Calculated properties

According to r²SCAN+U, InVCl2F [P4/mmm] has a hole mass (in the ab plane) of 10 m_e and a hole mass (along c) of 8.5 m_e.
According to DFT (r2SCAN), Hf3Zr3NiSn2 [P-62m] (remark: metallic, and in good metals electrons carry most of the heat) has a bulk over shear modulus of 1.89, a longitudinal sound speed of 4.65 km/s, a transverse sound speed of 2.59 km/s, a mean sound speed of 2.88 km/s, a Debye temperature of 310 K and a minimum lattice thermal conductivity of 0.72 W/(m K).
At the DFT (r2SCAN) level, Bi2PtIrO8 [P2/m] shows a states at Fermi level with spin-orbit coupling of 0.19 per eV per atom.
According to r²SCAN+rVV10, Sn4Se3S2 [C2/m] has a states at the Fermi level of 0.34 per eV per atom.
At the DFT (r2SCAN) level, BaNi2P2 [Fddd] shows a resistivity times mean free path along worst axis of 23.4 ×10⁻¹⁶ Ω m².
According to r²SCAN+rVV10, FrCeAgS3 [Cmcm] has a nearest neighbours (Ag–S) of 2.48 Å, a nearest neighbours (Ce–S) of 2.76 Å and a nearest neighbours (Fr–S) of 3.55 Å.
According to DFT (r2SCAN), PtTlH4 [C2/c] has a permittivity at 633 nm (ε1) of 5.7 and a permittivity at 633 nm (ε2) of 2.5.
According to r²SCAN+rVV10, Cs2InAmI6 [Fm-3m] has a states at Fermi level with spin-orbit coupling of 0.54 per eV per atom.